{"formula": "indium gallium zinc oxide", "sg": "P2/m, No. 10", "case": "N-W pair (N_O–W_In), modeled as an ordered alloy", "xc": "HSE", "remark": "N_O–W_In(+5) is lower with its parts further apart; the host may rearrange around N_O–W_In(+5); N_O–W_In(+5) may not be converged", "μ_spin(q = +5) [μB]": 1}